At the PBEsol level, substitutional Ti replacing Hf at the monoclinic HfO2 (110) twin boundary (charge 0e, solute coverage 1/1.15 nm⁻²) (remark: not checked against measurements) shows a segregation energy from a substitutional site in bulk HfO2 (negative if bound) (most stable site) of -0.36 eV.